harmonic transition-state theory on optB88-vdW//rev-vdW-DF2 predicts that the reaction Si2Cl6* → SiCl2SiCl3* + Cl* on Ni-terminated δ-Ni2Si(100) (axes b < a < c) precovered with 3.8 Cl per nm² (slab cell with a surface area of 1.05 nm²) (remark: the same calculation in rev-vdW-DF2 missed its lab check on clean surfaces' barriers; the layer rearranges into a higher form than its reference, and a lower one may exist; any barrier to entering the layer is left out; DFT didn't follow the whole path; may be too fast, as any rise to the separated fragments isn't counted) has a log10 γ (reaction probability per gas-phase collision with the surface, no blocking by the layer, 300 °C) of 0.0. harmonic transition-state theory on RPBE//rev-vdW-DF2 predicts that the reaction AlCpCl2* → AlCpCl* + Cl* on Al-terminated NiAl(100) has a log10 of the reaction probability per gas-surface collision at 300 °C of 0.0. harmonic transition-state theory on optB88-vdW//rev-vdW-DF2 gives the reaction CH3CH2OH* → CH3CH2O* + H* on Ru(0001) precovered with 2.5 acac per nm² (1.59 nm² cell, acac: acetylacetonate) (remark: the same calculation in rev-vdW-DF2 missed its lab check on clean surfaces' barriers; the barrier may be too high, as the path starts above the reactants' lowest state; any barrier to entering the layer is left out) a log10 γ (reaction probability per gas-phase collision with the surface, no blocking by the layer, 300 °C) of -2.4. harmonic transition-state theory on RPBE//rev-vdW-DF2 predicts that the reaction Rh(EtCp)(chd)* → Rh(cyclo[C(CHCH3)CHCHCHCH])(chd)* + H* on Rh(211) precovered with 11.2 H per nm² (1.78 nm² cell, chd: 1,3-cyclohexadiene) (remark: may be too fast, as any rise to the separated fragments isn't counted) has a log10 γ (reaction probability per gas-phase collision with the surface, no blocking by the layer, 300 °C) of -15.3.